Calculated properties

r²SCAN predicts that the (100) surface of Ba2Cu2O3 (space group C2/m) (12.9 Å film) has a surface energy of 0.55 J m-2.
N12 gives a CaMgNi2In4(010) slab (space group Amm2) (film 6.3 angstroms in thickness) (remark: doubtful: it includes the strain energy of another functional's geometry) a surface energy of 1.06 J m-2.
PET-MAD-S 1.6 (machine-learned potential) gives a Ti2Nb3N5(100) slab (space group C2/m) (film 10.2 angstroms in thickness) a surface energy of 1.51 J m-2.
r2SCAN+D3(BJ)-ATM gives the (11-20) surface of TiNbMo4Ru2 (space group R-3m) (8.8 Å film) (remark: doubtful: it includes the strain energy of another functional's geometry) a surface energy of 2.78 J m-2.
PET-MAD-S 1.6 (machine-learned potential) predicts that the (100) surface of BaAuSn3 (space group I4mm) (10.0 Å film) has a surface energy of 0.51 J m-2.
HISS predicts that a Co2AgAl(11-20) slab (space group P-6m2) (film 5.3 angstroms in thickness) (remark: doubtful: it includes the strain energy of another functional's geometry) has a surface energy of 1.40 J m-2.
rigid-ion Morse (force field) gives a Ruddlesden-Popper Sr2TiO4(100) slab (space group I4/mmm) (film 7.7 angstroms in thickness) a surface energy of 1.07 J m-2.
PET-MAD-S 1.6 (machine-learned potential) gives a Sc3Ru2Ga(110) slab (space group P4/mmm) (film 9.1 angstroms in thickness) a surface energy of 1.90 J m-2.
r2SCAN+rVV10 predicts that the (0001) surface of Co2Ni3Cu (space group P-3m1) (12.1 Å film) (remark: doubtful: it includes the strain energy of another functional's geometry) has a surface energy of 2.24 J m-2.
PET-OMAD-S (machine-learned potential) predicts that a LaRuSn(001) slab (space group C2/m) (film 19.9 angstroms in thickness) has a surface energy of 0.73 J m-2.
GGA-PBEsol gives an AlNbCN(11-20) slab (space group P3m1) (film 9.7 angstroms in thickness) a surface energy of 1.67 J m-2.
HSE12 gives a La2Rh2In(100) slab (space group P4/mbm) (film 7.6 angstroms in thickness) (remark: doubtful: it includes the strain energy of another functional's geometry) a surface energy of 0.92 J m-2.